Simulation summary

1. PtZn4 (space group I4/m): r2SCAN interband contribution to ε2 at 3 eV 13, interband contribution to ε2 at 5 eV 8.0
2. Fe2 Sc1 Ti1 (space group P4/mmm): r2SCAN Drude plasma frequency 4.93 eV, Fermi velocity vF (rms) 3.84 ×10⁵ m/s, resistivity–mean free path product (ρλ) 8.98 ×10⁻¹⁶ Ω m², lowest plasma frequency ωp 4.47 eV, largest principal plasma frequency 5.14 eV, resistivity–mean free path product along the best axis 7.70 ×10⁻¹⁶ Ω m²
3. Fe1 I10 Y6 (space group P1̄): r2SCAN+rVV10 electric field gradient Vzz at Fe -9.67 ×10²¹ V/m², EFG asymmetry (Fe) 0.10
4. GeO (space group P212121): r2SCAN with spin–orbit coupling valence-band spin-splitting energy 2 meV, conduction-electron spin splitting 0.00 meV
5. Co2 N1 Ru1 Zn1 (space group P4/mmm): r2SCAN Drude plasma frequency 2.66 eV, Fermi velocity vF (rms) 2.53 ×10⁵ m/s, resistivity–mean free path product (ρλ) 19.2 ×10⁻¹⁶ Ω m², lowest plasma frequency ωp 2.56 eV, largest principal plasma frequency 2.85 eV, resistivity–mean free path product along the best axis 16.6 ×10⁻¹⁶ Ω m²
6. Cl6 K2 Pt1 (space group I4/m): r2SCAN+rVV10 distance between the nearest platinum and chlorine atoms 2.33 angstrom, distance between the nearest potassium and chlorine atoms 3.32 angstrom
7. Ge2 Pd8 Ti1 (space group C2/m): r2SCAN unscreened Drude plasma frequency ħω_p 3.09 eV, lowest unscreened intraband plasma energy over electric-field directions 2.28 eV, localised surface plasmon Q factor (−ε1/ε2) for 633 nm light 0.08, αs (opaque sample) 38 %, T_lum (film thickness 10 nm) 17 %, width of the energy range where the principal components of Re ε differ in sign 0.00 eV
8. Cs2 Hg2 S5 Th1 (space group P2/c): r2SCAN+rVV10 cesium 5p occupation number per atom 6.0, centroid of the occupied Cs 5p PDOS (E_VBM = 0) -7.50 eV, mercury 5d occupation number per atom 9.9, centroid of the occupied Hg 5d PDOS (E_VBM = 0) -6.04 eV, thorium 6d occupation number per atom 2.3, thorium 5f occupation number per atom 0.7
9. Na3Ca2TaO6 (space group C2/m): r2SCAN ΔE_hull 8 meV/atom, E_coh per atom 5.46 eV/atom, density ρ 4.61 g/cm^3, energy of formation including the spin-orbit interaction -2.762 eV/atom
10. RbBa2BiO5 (space group Immm): r2SCAN average partial charge on rubidium by Bader partitioning 0.85 e, average partial charge on barium by Bader partitioning 1.54 e, average partial charge on bismuth by Bader partitioning 2.51 e, average partial charge on oxygen by Bader partitioning -1.29 e
11. Hf6 Pd1 Sb2 (space group P6̄2m): r2SCAN Hf 5d partial density of states at the Fermi level per eV per Hf atom 0.66, Pd 4d partial density of states at the Fermi level per eV per Pd atom 0.15, Sb 5s partial density of states at the Fermi level per eV per Sb atom 0.006, Sb 5p partial density of states at the Fermi level per eV per Sb atom 0.052
12. I1 Sb1 Se1 (space group P2₁/m): r2SCAN+rVV10 electron band mass 0.27 mₑ
13. F8 Ge3 (space group P2₁/c): r2SCAN+rVV10 germanium 4s occupation number per atom 1.3, centroid of the occupied Ge 4s PDOS (E_VBM = 0) -4.19 eV, germanium 4p occupation number per atom 0.8, centroid of the occupied Ge 4p PDOS (E_VBM = 0) -4.14 eV, fluorine 2p occupation number per atom 5.6, centroid of the occupied F 2p PDOS (E_VBM = 0) -3.63 eV
14. Ce4 Se3 Sn1 (space group I4/mmm): r2SCAN+rVV10 ⟨V_Bader⟩(Ce) 23.0 Å3, ⟨V_Bader⟩(Sn) 40.3 Å3, ⟨V_Bader⟩(Se) 33.1 Å3
15. VSe3 (space group P21/m): r2SCAN+rVV10 ΔE_hull 50 meV/atom, E_coh per atom 3.86 eV/atom, density ρ 5.64 g/cm^3
16. LiN₃·H₂O (space group P6₃/mcm): r2SCAN electric field gradient Vzz at O -14.2 ×10²¹ V/m², EFG asymmetry (O) 0.79, magnitude of CQ(O) 8.77 MHz, highest NQR transition frequency for O 2.40 MHz, electric field gradient Vzz at H 3.67 ×10²¹ V/m², EFG asymmetry (H) 0.13
17. Ag5 F8 Sr1 (space group I4̄m2): HSE06 calculated electronic band gap 0.96 eV
18. Sc4Ge2O (space group I4/mmm): r2SCAN shear modulus G 61.1 GPa, Young's modulus E 153 GPa, negative ratio of transverse to axial strain 0.25, density ρ 4.46 g/cm^3, modulus of hydrostatic compression 103 GPa, universal elastic anisotropy index 0.26
19. Mo1 Pd3 Pt4 (space group I4/mmm): r2SCAN molybdenum 4d occupation number per atom 5.0, mean energy of the filled molybdenum 4d states measured from the Fermi level -3.60 eV, palladium 4d occupation number per atom 9.2, mean energy of the filled palladium 4d states measured from the Fermi level -2.94 eV, platinum 5d occupation number per atom 8.9, mean energy of the filled platinum 5d states measured from the Fermi level -3.57 eV
20. As2 Ir2 Sr1 (space group I4/mmm): r2SCAN shear modulus G 30.0 GPa, Young's modulus E 81.8 GPa, negative ratio of transverse to axial strain 0.36, density ρ 10.2 g/cm^3, modulus of hydrostatic compression 91.5 GPa, universal elastic anisotropy index 7.5
21. LiSm2FeO6 (space group R-3): r2SCAN+U average partial charge on lithium by Bader partitioning 0.90 e, average partial charge on samarium by Bader partitioning 2.21 e, average partial charge on iron by Bader partitioning 1.99 e, average partial charge on oxygen by Bader partitioning -1.22 e
22. In2 Mg3 Ti3 (space group Pm): r2SCAN magnetic moment per atom 0.00 μ_B/atom
23. C15H15BrO3 (space group P21): r2SCAN+rVV10 electric field gradient Vzz at Br 74.8 ×10²¹ V/m², EFG asymmetry (Br) 0.12, magnitude of CQ(Br) 558 MHz, highest NQR transition frequency for Br 280 MHz
24. Ca2 Mg1 Se4 Y1 (space group P2/m): r2SCAN unscreened Drude plasma frequency ħω_p 3.27 eV, lowest unscreened intraband plasma energy over electric-field directions 2.93 eV, first (lowest) plasmon energy 1.58 eV, energy width of the transparent range above the plasmon 2.18 eV, αs (opaque sample) 72 %, T_lum (film thickness 10 nm) 90 %
25. Pd1 Tb1 Tl1 (space group P6̄2m): r2SCAN intensity reflection coefficient at 450 nm 45 %, intensity reflection coefficient at 550 nm 54 %, intensity reflection coefficient at 633 nm 51 %, intensity reflection coefficient at 650 nm 50 %
26. YPdSi (space group Imm2): r2SCAN g(EF) 0.35 per eV per atom
27. Bi2 Ru1 Sc3 Y3 (space group P6̄2m): r2SCAN+rVV10 yttrium 4d occupation number per atom 2.1, mean energy of the filled yttrium 4d states measured from the Fermi level -1.93 eV, scandium 3d occupation number per atom 1.7, mean energy of the filled scandium 3d states measured from the Fermi level -1.62 eV, ruthenium 4d occupation number per atom 7.5, mean energy of the filled ruthenium 4d states measured from the Fermi level -2.35 eV
28. ordered Hf₀.₅Zr₁.₅CSe (space group P3m1): r2SCAN calculated electronic band gap 0.00 eV
29. F6 In1 V1 (space group Fm3̄m): r2SCAN+U electron band mass 34.00 mₑ
30. Br6 Mo1 Na2 (space group R3̄): r2SCAN+U+rVV10 shifted to the HSE06 gap no(589 nm) 2.07, index of refraction for c-polarized light (589 nm) 1.92
31. Ag1 Cl6 Li1 Pu1 (space group P3̄1c): r2SCAN+U ΔE_hull 0.0 meV/atom, density ρ 4.22 g/cm^3
32. Ac1 Ca2 Na1 O4 (space group I4/mmm): r2SCAN ΔE_hull 73 meV/atom, E_coh per atom 5.45 eV/atom, density ρ 5.31 g/cm^3, energy of formation including the spin-orbit interaction -2.936 eV/atom